Simulation summary

rev-vdW-DF2 gives Me-amd adsorbed on Ru(10-15) precovered with 23.6 B per nm² (1.35 nm² cell, Me-amd: N,N'-dimethylacetamidinate) (remark: the surface itself rearranges; the layer rearranges into a higher form than its reference, and a lower one may exist; the search may have missed a lower arrangement of the layer) a shortest N–B bond length between adsorbate and surface of 1.51 Å, a longest intra-adsorbate C-N bond length of 1.46 Å and a d_C–C of the adsorbed species of 1.49 Å.